La5Ag4Al in P4/mmm | PET-OMAD-S (machine-learned potential) | lowest ω_opt(Γ) (< 0 if imaginary) 29.26 cm⁻¹
Na₂TlPO₄ in #121 | DFT (PBEsol) | lowest ω_opt(Γ) (< 0 if imaginary) -26.47 cm⁻¹ | average ε∞ 3.434 | zero-frequency electronic refractive index (directional average) 1.853 | ne − no 0.015